Calculated properties

crystal & space group & case & functional & result & lab value \\
\hline
CeNi$_3$Si$_2$ & Cmmm, orthorhombic & - & r2SCAN & net magnetic moment μ 0.00 Bohr magnetons per atom & - \\
Ba$_2$CrUO$_6$ & Fm-3m, cubic & - & r2SCAN & E$_f$ -3.23 eV per atom & - \\
Cr$_2$NbO$_6$ & P4$_2$/mnm, tetragonal & - & r2SCAN+U & max. atomic moment 2.15 μB; saturation magnetic polarisation J$_s$ 0.62 T; magnitude of the spin polarization at the Fermi level 100 %; lowest energy among non-FM spin configurations, referenced to FM 35 meV per magnetic atom & - \\
NaTlO & P4/nmm, tetragonal & - & HSE06 & E$_f$ -0.79 eV per atom & - \\
VMoO$_5$ & P4/n, tetragonal & - & r2SCAN & mass density 4.00 g cm⁻³; formation energy with respect to competing phases 2 meV atom⁻¹; cohesive energy per atom 5.82 eV per atom & - \\
Cu3HgF8 & C2/m & - & r2SCAN & max. atomic moment 0.76 μB; saturation magnetic polarisation J$_s$ 0.00 T; lowest energy among non-FM spin configurations, referenced to FM -41 meV per magnetic atom & - \\
double perovskite Ca$_2$CrSbO$_6$ & - & - & r2SCAN+U & volume per atom 11.5 Å³/atom & - \\
Li$_2$Ag$_2$IrO$_4$ & P4$_2$/m, tetragonal & - & r2SCAN & E$_f$ -0.91 eV per atom & - \\
LiLaTi2O6 & Pmmm & - & r2SCAN & E$_f$ -3.32 eV per atom & - \\
AuBr & P42/ncm & - & r2SCAN+rVV10 & mass density 8.45 g cm⁻³; cohesive energy per atom 2.75 eV per atom & AuBr (phase not stated): cohesive energy 122.3 kcal/mol (298 K); AuBr (tetragonal): density 8.2 g/cm³ (298 K) \\
CsAgTe$_2$ & I4/mmm, tetragonal & - & r2SCAN+rVV10 & net magnetic moment μ 0.00 Bohr magnetons per atom & - \\
ramsdellite MnO2 & Pnma & element: Li & r2SCAN+U & mean binding energy of lithium atoms occupying interstitial voids 3.27 eV per atom; mean lithium intercalation potential 3.27 V; volume expansion upon Li insertion 14.6 %; number of Li atoms inserted per formula unit 0.5; ΔE vs. competing phases (Li-filled host) 35 meV atom⁻¹ & - \\
CaRu2Os2B4 & P-4m2 & - & PBE & G 76 GPa; modulus of elasticity 205 GPa & - \\
CrNiRh & Ama2, orthorhombic & - & r2SCAN & E$_f$ -0.03 eV per atom & - \\
La3Ag3Sb4 & I-43d & - & r2SCAN+rVV10 & mass density 7.74 g cm⁻³; formation energy with respect to competing phases 44 meV atom⁻¹; cohesive energy per atom 4.25 eV per atom & - \\
LiTaNi2Sb2 & I-42d & - & r2SCAN & electronic dielectric permittivity ε$_{el}$ (r2SCAN meta-GGA) 18.34 & - \\
K$_2$AgPdBr$_6$ & P2$_1$/c, monoclinic & - & r2SCAN+rVV10 & mass density 4.55 g cm⁻³; formation energy with respect to competing phases 1 meV atom⁻¹; cohesive energy per atom 2.88 eV per atom; Fermi-level density of states 0.19 per eV per atom & - \\
CaNiO$_2$ & R-3m, rhombohedral & - & r2SCAN & volume per atom 11.0 Å³/atom & - \\
Co$_7$Ni$_3$Ga$_4$ & R3, rhombohedral & j: 0.0, double counting: fixed, kelvin: 600 & PBEsol+DMFT at 600 K with J = 0 eV and a fixed double counting, paramagnetic & PM-state E$_{gap}$ (DMFT) 0.0 eV; DFT+DMFT mass enhancement factor 1.7; DMFT Sommerfeld coefficient per mole of formula units 91.1 mJ/(mol K²); largest screened local moment along one axis from paramagnetic DMFT 0.3 μB; maximum root-mean-square z component of the instantaneous local moment in DMFT 1.29 μB & - \\
BeWO$_4$ & P-1, triclinic & - & HSE06 & volume per atom 10.5 Å³/atom & - \\
BiSbS$_2$Cl$_2$ & Pmc2$_1$, orthorhombic & - & r2SCAN+D4 & volume per atom 25.8 Å³/atom & - \\
La$_2$Cu$_2$I & P6$_3$/mmc, hexagonal & - & PBE & E$_f$ -0.61 eV per atom & - \\
Ta14Re2PdSe2 & I4/mmm & - & r2SCAN+rVV10 & calculated energy gap 0.00 eV & - \\
CuHg$_2$AsS$_4$ & Cm, monoclinic & - & HSE06 & calculated energy gap 2.00 eV & - \\